Q: What does DFT-r2SCAN give for Y10HfN12 (No. 107)?
A: The bulk modulus under hydrostatic pressure is 155 GPa and the highest vibration at Γ, without the longitudinal shift is 2145 cm⁻¹.

Task: estimate the r²SCAN+U, under hydrostatic pressure result for NiAl2GeO6 (No. 146).
Answer: bulk modulus under hydrostatic pressure 237 GPa

Q: What does r²SCAN, under hydrostatic pressure give for Bi4Si3O12 (No. 220)?
A: The bulk modulus under hydrostatic pressure is 65 GPa.

Q: What does r²SCAN, under hydrostatic pressure give for Li11Mg6Al15As4Se8S20 (No. 111)?
A: The bulk modulus under hydrostatic pressure is 51 GPa.

Q: What does rev-vdW-DF2, under hydrostatic pressure give for hcp Xe (P63/mmc)?
A: The bulk modulus under hydrostatic pressure is 3 GPa.

Task: estimate the r²SCAN, under hydrostatic pressure result for NaSr4GdYAl(BO3)6 (No. 1).
Answer: bulk modulus under hydrostatic pressure 86 GPa

Task: estimate the r²SCAN, under hydrostatic pressure result for La2AlRhO6 (No. 14).
Answer: bulk modulus under hydrostatic pressure 190 GPa